Calculated properties

We ran r²SCAN molecular dynamics on one impact of a neutral 8 eV He atom on bare W(100) slab (incident along the normal, on a line that passes 1.27 Å from W at the top and 1.01 Å from W 1.5 Å below the top, slab at 0 K) (remark: not checked against measurements; one trajectory, not a mean) and found that its exit angle of the scattered He from the surface normal is 40 ° and its angular deflection of the scattered helium from its initial direction is 140 °.

When the reaction Mo(CO)5* + H2 → Mo(CO)5(H2) (which leaves the surface) on amorphous WO3 with 4.1 OH per nm² (a model of tungsten's native oxide), carrying the product of Mo(CO)6 → Mo(CO)5* + CO (1.46 nm² cell) is calculated with rev-vdW-DF2//r²SCAN+rVV10 (remark: not checked against measurements; one patch of a glass that a learned potential made; the precursor's own reaction is doubtful), the activation energy from the adsorbed state is 0.60 eV, the TS energy relative to separated reactants is 0.48 eV, the E(adsorbed products) − E(separated reactants) is 0.03 eV, the reaction energy including product desorption, relative to the separated reactants is 0.50 eV and the gaseous product desorption energy is 0.46 eV.

We ran r²SCAN-D4/SMD//B3LYP-D4 on aqueous-phase scission of the tungsten–oxygen bond in WO2(OH)-OWO2OH (a molecular model for WO3) by HF (3 further explicit waters, etchant at 1 mol/L, a path on which the metal first binds the new group) (remark: this method missed its lab check; in ωB97M-V/SMD it lies below a neighboring minimum, so is no barrier from that side; includes the metal's uptake of water; the metal may hold too few waters; forms with a further bridge, which can be much lower, were left out) and found that its free energy of the W–F bond-forming transition state TS1 relative to the isolated reactants at 25 °C is -22.5 kJ mol⁻¹.

We ran DFT (r2SCAN) on the point defect Co_B in c-BN (in its lowest form at each charge) (remark: not checked against measurements) and found that its minimum eigenvalue of the elastic dipole tensor P(q = +1), electron chemical potential at the VBM (positive for a defect that expands the host) is 15.3 eV, its middle of the three eigenvalues of the elastic dipole P, charge state q = +1, Fermi level pinned at the VBM, P > 0 for expansion is 15.5 eV and its largest principal elastic dipole component, q = +1, Fermi level referenced to and set at the VBM (positive sign for lattice dilation) is 25.9 eV.

We ran hybrid DFT (HSE06) on an N vacancy in a stack of monoclinic ZrO2(010) between TiN(001) electrodes with 5.5 more O per nm² (4.3 Å inside the electrode from interface 1, at a site bonded to 6 Ti, 9.2×10¹³ per cm²) (remark: one site in one model; only its sign was checked against measurements) and found that its electron Schottky barrier shift (positive if the effective work function rises) is 0.01 eV.

We ran HSE06 on r²SCAN geometries on an In atom (bonded to 5 O; 3.43 Å from the defect) at interstitial H (charge +1; as a hydroxyl; nearest metals In at 2.6 Å, In at 2.7 Å, In at 2.8 Å, Ga at 3.0 Å and In at 3.2 Å) in amorphous phase of In-Ga-Zn-O with 10:1:1 cation stoichiometry (remark: such values missed their lab check, which had only other elements; a learned potential made the glass; the sign means little, as η is near 1) and found that its ¹¹⁵In nuclear quadrupole coupling constant (C_Q) is -201 MHz.

We ran ωB97X-D3(BJ) on gaseous SFBr (name: bromofluorosulfur) and found that its Hirshfeld atomic charge of S is 0.12 e, its Hirshfeld atomic charge of F is -0.11 e and its Hirshfeld atomic charge of Br is -0.01 e.

When the point defect N_i in indium gallium zinc oxide (InGaZnO4) [No. 10] (Ga and Zn ordered in rows, charge +2, C1 symmetry, local vibrational mode: the 2nd highest of 3 found about its light atoms, an asymmetric O-N-O stretch) is calculated with DFT (r2SCAN) (remark: its lab check passed, but had no case like this; further local modes may be missing), the harmonic vibrational frequency is 975 1/cm and the harmonic vibrational frequency with the defect's ¹⁴N replaced by ¹⁵N is 954 1/cm.

We ran LAK on r²SCAN geometries on an O atom (bonded to 1 Ga and 3 Zn; 3.90 Å from the defect) at an O vacancy (charge +2; the missing O was bonded to 1 Ga and 3 Zn; nearest metals Zn at 2.0 Å, Zn at 2.5 Å, Zn at 2.7 Å, Ga at 2.8 Å and Ga at 3.1 Å) in amorphous phase of In-Ga-Zn-O with 1:3:6 cation stoichiometry (remark: such values missed their lab check; a learned potential made the glass; includes a lasting rearrangement of the glass) and found that its C_Q (e²qQ/h) of ¹⁷O is -3.54 MHz.

We ran hybrid DFT (HSE06) on monoclinic (P21/c) ZrO2 with Y on 6.25% of the cation sites, compensating vacancies on 1.56% of the O sites and uncompensated vacancies on 1.56% of the O sites (stress-free, one quasi-random Zr30Y2O62 cell) (remark: not checked against measurements) and found that its pseudocubic lattice parameter, shortest axis is 5.180 angstrom, its middle pseudocubic lattice parameter is 5.198 angstrom and its largest pseudocubic lattice parameter is 5.341 angstrom.

When an In atom (neighbours O at 2.13, 2.14, 2.14, 2.21, 2.21 and 2.51 Å; nearest metal Zn at 3.14 Å; 4.32 Å from the defect) at interstitial H (charge 0; as H on metal; nearest metals Zn at 1.7 Å, Zn at 1.8 Å, Zn at 2.9 Å, In at 3.1 Å and Zn at 3.2 Å) in amorphous In-Zn oxide (In:Zn = 1:2) is calculated with DFT (r2SCAN) (remark: a learned potential made the glass; this method's Ga and In couplings were 30 to 70% too small in two measured radicals; the isotropic part lacks core polarization; this form is never the stable one in HSE06), the Fermi contact term for ¹¹⁵In is -38.8 MHz, the A_min(¹¹⁵In) (hyperfine principal value of smallest magnitude) is -38.5 MHz, the principal hyperfine parameter Aii of ¹¹⁵In (second largest in magnitude) is -38.9 MHz and the largest-magnitude principal value of the ¹¹⁵In hyperfine tensor is -39.2 MHz.

When an O atom (bonded to Ti of the surface) of reacted N2O (split into N2 (with no bond to the surface) and O (on Ti)) on TiN(111), with a full layer of O in the places of the next N, and H on one O in three (coverage 1.08 per nm²) is calculated with PBEsol ΔSCF on r²SCAN+rVV10 geometries (remark: not checked against measurements; an idealized termination; other products may be lower), the ΔBE(O 1s) vs. O bonded to N in N2O(g) (adsorbate-free surface work function Φ added) is -8.97 eV.